Calculated properties

Rb$_{13}$K$_{4}$CuC$_{18}$O$_{18}$N$_{18}$ (P1)
functional: DFT-r2SCAN
volume per atom: 16.0 Å³/atom

ZnRe3N6 (P63/mcm)
functional: DFT-PBEsol
E$_{form}$: -0.06 eV atom⁻¹